Simulation summary

r2SCAN+rVV10 predicts that TlZnInCl6 (P312, no. 149) has an average atomic basin volume of thallium from Bader analysis of 33.0 Å3, an average atomic basin volume of zinc from Bader analysis of 10.3 Å3, an average atomic basin volume of indium from Bader analysis of 13.6 Å3 and an average atomic basin volume of chlorine from Bader analysis of 30.9 Å3.

r2SCAN predicts that Ba2Pt4AgSn3 (P-4m2, no. 115) has a volumetric mass density of 10.5 g cm⁻³.

r2SCAN predicts that Ni8RuS8 (Fm-3m) has an average nickel spin moment with its induced spin polarisation included of 0.27 μ_B.

r2SCAN predicts that CaAsO3 (Cmcm) has an average Bader charge of Ca of 1.64 e, an average Bader charge of As of 2.15 e and an average Bader charge of O of -1.27 e.

r2SCAN gives NaCdZr2F11 (C2/m) an electron effective mass along c of 1.9 m0.

r2SCAN predicts that ordered LaGa1.5Al2.5 (P-4m2, no. 115) has a cell volume per atom of 20.7 Å³/atom.

HSE06 gives Sm2O3 (Ia-3) (remark: 4f levels left out) a calculated smallest direct gap of 5.30 eV. As measured, it has a band gap of 5.0 eV (cubic).

r2SCAN gives CaNi5Al7 (Imm2, no. 44) an unscreened Drude plasma frequency ħω_p of 3.41 eV, a lowest principal unscreened plasma frequency of 3.06 eV, a position of the lowest plasmon resonance of 16.36 eV, a plasmonic figure of merit −ε′/ε″ at 633 nm of 0.31, a solar energy absorption of an opaque layer of 39 % and a VLT (10 nm film) of 32 %.